First-principles data

Within HSE06, NiSiP2 (P-4m2) is found to have a calculated band gap of 0.00 eV. Within HSEsol+SOC, Sn₄Cu₂La₃ (C2/m) (in the La₃Au₂Sn₄ lattice) is found to have a calculated band gap of 0.00 eV. Within evGW0@r²SCAN, Ca3CdO4 (Pmmm) is found to have a calculated band gap of 4.04 eV. Y₃ScGeBiSe₂ (Pm) (in the Y₃ScGeBiTe₂ lattice) was studied in LDA, where its calculated band gap equals 0.00 eV.